Crystal	Symmetry	Case	Functional	E_vac − E_F [eV]
SrRhPt	#74	(011)-oriented surface, terminated by Pt over Sr	DFT-r2SCAN	3.0
EuPdCd	#62	(001)-oriented surface, terminated by Cd over Pd	DFT-r2SCAN	3.6